DFT results

compound	space group	method	result
MnFe5	No. 164	PET-OMat-S (machine-learned potential)	elastic constant C44 73.05 GPa; Poisson's ratio (Hill average) 0.262
Si4SnGe3	No. 221	PET-OMAD-S (machine-learned potential)	volume 18.5 Å³/atom